Computed values

Within GLLB-SC, SrPbN<sub>2</sub> (space group I-42d) is found to have a harmonic average of the effective mass of holes over crystal directions of 0.858 m_e. K2AlInO4 (space group P2/m) was studied in PBEsol (remark: doubtful), where its harmonic average of the effective mass of holes over crystal directions equals 1.418 m_e. Within r2SCAN+D3(BJ), Sr4OSe3 (space group P4/mmm) is found to have a harmonic average of the effective mass of holes over crystal directions of 0.528 m_e. Cs<sub>2</sub>Li<sub>2</sub>HfSe<sub>4</sub> (space group C222) was studied in vdW-DF2, where its harmonic average of the effective mass of holes over crystal directions equals 1.131 m_e.